transition-state theory on ωB97M-V//r2SCAN+rVV10 gives the reaction C6H6N* + H* → aniline at a full inhibitor layer of aniline (bound by aniline + OH* → C6H6N* + H2O; 4.5 per nm²) on amorphous Al2O3 with 7.2 OH per nm² (1.11 nm² cell) (remark: r2SCAN+rVV10 missed its lab check on layers' densities and losses; one patch of a glass that a learned potential made; the loss may only thin the layer; the slab has a lower form) a lg(r_net / s⁻¹) per site, competing pathways excluded, T = 150 °C of -1.8, a lg(r_net / s⁻¹) per site, competing pathways excluded, T = 250 °C of 2.1, a lg(r_net / s⁻¹) per site, competing pathways excluded, T = 350 °C of 4.8 and a lg(r_net / s⁻¹) per site, competing pathways excluded, T = 450 °C of 6.7.
transition-state theory on optB88-vdW//r2SCAN+rVV10 gives the reaction O-H* + HfCp2Me2 → O-Hf(C5H5)2Me* + CH4 (HfCp2Me2 = bis(cyclopentadienyl)dimethylhafnium) at a full inhibitor layer of butanethiol (bound by BuSH + OH* → C4H9S* + H2O; 3.3 per nm²), less one molecule per cell, on amorphous HfO2 with 6.7 OH/nm² (1.19 nm² supercell, gas pressure 10 Pa) (remark: not checked against measurements; from a constrained structure, not a true saddle; one patch of a glass that a learned potential made; the top may be a constrained point on the way into the layer; with estimated vibrations) a lg(r_net / s⁻¹) per site, competing pathways excluded, T = 150 °C of 3.4, a lg(r_net / s⁻¹) per site, competing pathways excluded, T = 250 °C of 2.3 and a lg(r_net / s⁻¹) per site, competing pathways excluded, T = 350 °C of 1.5.
transition-state theory on HSE06-D3(BJ)//r2SCAN+rVV10 gives the reaction MoO2(acac)* + H2 → MoHO2* + Hacac on β-Si3N4(0001) with 6.0 OH and 6.0 NH per nm², carrying the product of O-H* + MoO2(acac)2 → O-MoO2(acac)* + Hacac (1.50 nm² supercell, gas pressure 10 Pa) (remark: not checked against measurements; the slab has a lower form) a lg(r_net / s⁻¹) per site, competing pathways excluded, T = 150 °C of -12.1, a lg(r_net / s⁻¹) per site, competing pathways excluded, T = 250 °C of -9.2, a lg(r_net / s⁻¹) per site, competing pathways excluded, T = 350 °C of -7.3 and a lg(r_net / s⁻¹) per site, competing pathways excluded, T = 450 °C of -6.0.
transition-state theory on r2SCAN+rVV10 gives the reaction RuCpEt(CO)2 → C9H9O2Ru* + H* (by C-H scission; RuCpEt(CO)2 = dicarbonyl(cyclopentadienyl)(ethyl)ruthenium) at a full inhibitor layer of butanethiol (bound by BuSH → C4H9S* + ½ H2; 5.7 per nm²), less one molecule per cell, on bare Ru(0001) (1.57 nm² cell, gas at 10 Pa) (remark: not checked against measurements; an unconfirmed saddle; assumes that the H is carried off; with estimated vibrations) a lg(r_net / s⁻¹) per site, competing pathways excluded, T = 150 °C of -10.0, a lg(r_net / s⁻¹) per site, competing pathways excluded, T = 250 °C of -8.7 and a lg(r_net / s⁻¹) per site, competing pathways excluded, T = 350 °C of -7.7.
transition-state theory on optB88-vdW//r2SCAN+rVV10 gives the reaction HfCl4 → HfCl3* + Cl* at a full inhibitor layer of 1,3-diisopropylimidazol-2-ylidene (bound by IiPr → C9H15N2* + ½ H2; 1.3 per nm²) on clean W(110) surface (1.48 nm² supercell, gas pressure 10 Pa) (remark: not checked against measurements; the product can fall back, so it assumes a further step that takes 1 s; with estimated vibrations) a lg(r_net / s⁻¹) per site, competing pathways excluded, T = 150 °C of 1.6, a lg(r_net / s⁻¹) per site, competing pathways excluded, T = 250 °C of 1.4 and a lg(r_net / s⁻¹) per site, competing pathways excluded, T = 350 °C of 1.2.
transition-state theory on rev-vdW-DF2//r2SCAN+rVV10 predicts that the reaction O-H* + RuCp2 → O-Ru(C5H5)* + CpH (RuCp2 = bis(cyclopentadienyl)ruthenium) on TiN(111) with a full monolayer of O at the next-layer N lattice sites and 1/3 ML H bonded to O (0.93 nm² supercell, gas pressure 10 Pa) (remark: this method missed its lab check on sticking probabilities; the path was followed in a higher electronic state) has a lg(r_net / s⁻¹) per site, competing pathways excluded, T = 150 °C of -18.3, a lg(r_net / s⁻¹) per site, competing pathways excluded, T = 250 °C of -14.8, a lg(r_net / s⁻¹) per site, competing pathways excluded, T = 350 °C of -12.3 and a lg(r_net / s⁻¹) per site, competing pathways excluded, T = 450 °C of -10.5.
transition-state theory on r2SCAN+rVV10 predicts that the reaction O-H* + SiMe3(OMe) → O-SiMe3* + MeOH (SiMe3(OMe) = methoxytrimethylsilane) on methyl-terminated amorphous SiO2 with residual OH (2.8 Si-CH3 and 1.4 OH per nm²), a model of SiOCH (1.45 nm² supercell, gas pressure 10 Pa) (remark: this method missed its lab check on sticking probabilities; one patch of a glass that a learned potential made; the slab may have a lower form) has a lg(r_net / s⁻¹) per site, competing pathways excluded, T = 150 °C of -9.5, a lg(r_net / s⁻¹) per site, competing pathways excluded, T = 250 °C of -8.2, a lg(r_net / s⁻¹) per site, competing pathways excluded, T = 350 °C of -7.2 and a lg(r_net / s⁻¹) per site, competing pathways excluded, T = 450 °C of -6.5.
transition-state theory on HSE06-D3(BJ)//r2SCAN+rVV10 predicts that the reaction [C2H5O]* + MoO2Cl2 → Cl* + [C2H5O]MoO2Cl at a full inhibitor layer of ethanol (bound by EtOH + OH* → C2H5O* + H2O; 4.5 per nm²), less one molecule per cell, on hydroxylated monoclinic ZrO2(-111) with 4.5 bridging OH nm⁻² (1.33 nm² supercell, gas pressure 10 Pa) (remark: not checked against measurements; no saddle was found; the products lie above the transition state; with estimated vibrations) has a lg(r_net / s⁻¹) per site, competing pathways excluded, T = 250 °C of 1.2, a lg(r_net / s⁻¹) per site, competing pathways excluded, T = 400 °C of 4.1 and a lg(r_net / s⁻¹) per site, competing pathways excluded, T = 550 °C of 4.1.
transition-state theory on optB88-vdW//r2SCAN+rVV10 gives the reaction MoCp2H2 → MoH(C5H5)2* + H* (MoCp2H2 = bis(cyclopentadienyl)dihydridomolybdenum) at a full inhibitor layer of bis(dimethylamino)dimethylsilane (bound by SiMe2(NMe2)2 → SiC6H17N2* + ½ H2; 2.0 per nm²) on bare Mo(110) (1.54 nm² cell, gas at 10 Pa) (remark: not checked against measurements; from a constrained structure, not a true saddle; other bonds change too; the inhibitors move aside, over an unknown barrier; the top may be a constrained point on the way into the layer; with estimated vibrations) a lg(r_net / s⁻¹) per site, competing pathways excluded, T = 150 °C of -12.1, a lg(r_net / s⁻¹) per site, competing pathways excluded, T = 250 °C of -10.0 and a lg(r_net / s⁻¹) per site, competing pathways excluded, T = 350 °C of -8.5.
transition-state theory on rev-vdW-DF2//r2SCAN+rVV10 gives the reaction [C5H7O2]* + Ta(NMe2)5 → NMe2* + [C5H7O2]Ta(NMe2)4* (Ta(NMe2)5 = pentakis(dimethylamido)tantalum) at a full inhibitor layer of acetylacetone (enol) (bound by Hacac → C5H7O2* + ½ H2; 2.7 per nm²) on clean Cu(111) surface (1.48 nm² supercell, gas pressure 10 Pa) (remark: not checked against measurements; a product has no bond to the surface, and might desorb; from a constrained structure, not a true saddle; with estimated vibrations) a lg(r_net / s⁻¹) per site, competing pathways excluded, T = 150 °C of -13.7, a lg(r_net / s⁻¹) per site, competing pathways excluded, T = 250 °C of -11.4 and a lg(r_net / s⁻¹) per site, competing pathways excluded, T = 350 °C of -9.9.
transition-state theory on optB88-vdW//r2SCAN+rVV10 gives the reaction [C4H9S]* + TiCl4 → Cl* + [C4H9S]TiCl3 at a full inhibitor layer of butanethiol (bound by BuSH + OH* → C4H9S* + H2O; 2.7 per nm²), less one molecule per cell, on amorphous TiO2 with 4.1 OH per nm² (1.46 nm² cell, gas at 10 Pa) (remark: not checked against measurements; in the adsorbed product the ligand only bridges to the surface; no saddle was found; one patch of a glass that a learned potential made; the products lie above the transition state; with estimated vibrations) a lg(r_net / s⁻¹) per site, competing pathways excluded, T = 150 °C of -2.4, a lg(r_net / s⁻¹) per site, competing pathways excluded, T = 250 °C of 1.7 and a lg(r_net / s⁻¹) per site, competing pathways excluded, T = 350 °C of 3.3.
transition-state theory on rev-vdW-DF2//r2SCAN+rVV10 gives the reaction [C5H7O2]* + Hf(NMe2)4 → NMe2* + [C5H7O2]Hf(NMe2)3* (Hf(NMe2)4 = tetrakis(dimethylamido)hafnium) at a full inhibitor layer of acetylacetone (enol) (bound by Hacac → C5H7O2* + ½ H2; 2.7 per nm²) on bare Co(0001) (1.47 nm² cell, gas at 10 Pa) (remark: not checked against measurements; a higher saddle may lie on the way; an unconfirmed saddle; other bonds change too; the product can fall back, so it assumes a further step that takes 1 s; with estimated vibrations) a lg(r_net / s⁻¹) per site, competing pathways excluded, T = 150 °C of -31.5, a lg(r_net / s⁻¹) per site, competing pathways excluded, T = 250 °C of -27.6 and a lg(r_net / s⁻¹) per site, competing pathways excluded, T = 350 °C of -26.1.
transition-state theory on r2SCAN+rVV10 predicts that the reaction Ru(EtCp)(NC4H4) → Ru(NC4H4)* + EtCp* (Ru(EtCp)(NC4H4) = (ethylcyclopentadienyl)(pyrrolyl)ruthenium) on Cu2O(100) with 5.6 bridging OH per nm² (a model of copper's native oxide) (1.43 nm² cell, gas at 10 Pa) (remark: this method missed its lab check on sticking probabilities; the product can fall back, so it assumes a further step that takes 1 s; with estimated vibrations) has a lg(r_net / s⁻¹) per site, competing pathways excluded, T = 150 °C of -28.5, a lg(r_net / s⁻¹) per site, competing pathways excluded, T = 250 °C of -24.8, a lg(r_net / s⁻¹) per site, competing pathways excluded, T = 350 °C of -23.1 and a lg(r_net / s⁻¹) per site, competing pathways excluded, T = 450 °C of -21.9.
transition-state theory on r2SCAN+rVV10 gives the reaction O-H* + Ru(C6H6)(chd) → O-Ru(chd)(C6H6·H)* (Ru(C6H6)(chd) = (benzene)(1,3-cyclohexadiene)ruthenium) on a-MoO3 with 4.1 OH/nm² (Mo native oxide model) (1.46 nm² supercell, gas pressure 10 Pa) (remark: this method missed its lab check on sticking probabilities; a lower path may exist; from a constrained structure, not a true saddle; its electronic state is in doubt; one patch of a glass that a learned potential made; the product can fall back, so it assumes a further step that takes 1 s; with estimated vibrations) a lg(r_net / s⁻¹) per site, competing pathways excluded, T = 150 °C of -13.8, a lg(r_net / s⁻¹) per site, competing pathways excluded, T = 250 °C of -8.8, a lg(r_net / s⁻¹) per site, competing pathways excluded, T = 350 °C of -6.4 and a lg(r_net / s⁻¹) per site, competing pathways excluded, T = 450 °C of -7.2.